Simulation summary

| Compound | Symmetry | System | Functional | V/N [Å^3/atom] |
|---|---|---|---|---|
| PdHg2Zn | Pmm2 | +1.5% biaxial strain in the (001) plane | optB88-vdW | 19.3 |